Calculated properties

CCH|Si1Ge2Si1|H at +0.5% strain with 16×10¹² electrons per cm² by our DFT code (LDA, charged gate) → voltage on the gate 3.40 V, CET 1.95 nm
H–Ge<sub>3</sub>–H hole-doped to 1.65×10¹³ cm⁻² at a strain of +1% by r²SCAN → voltage on the gate -1.39 V, CET 1.74 nm
CN|Si1Ge1Si1|F at −2.1% strain with 20×10¹² electrons per cm² by our DFT code (LDA, charged gate) → voltage on the gate -1.84 V, CET 1.68 nm
CN|Si4|Br at +2% strain with 23.6×10¹² electrons per cm² by VASP (PBE, rigid bands) → voltage on the gate -1.46 V, CET 1.80 nm
CH3|Ge2Si1|H at −0.48% strain with 6×10¹² electrons per cm² by our DFT code (LDA, rigid bands) → voltage on the gate 1.95 V, CET 1.89 nm
H|Si4|Cl at −0.2% strain with 16.5×10¹² holes per cm² by Quantum ESPRESSO (PBE, charged gate) → voltage on the gate -1.40 V, CET 1.77 nm
Cl|Ge1Si2Ge2|H at −1% strain with 10.5×10¹² electrons per cm² by our DFT code (LDA, charged gate) → voltage on the gate -0.370 V, CET 1.59 nm
H|Si2|F with 14×10¹² holes per cm² by r²SCAN → voltage on the gate -1.34 V, CET 1.74 nm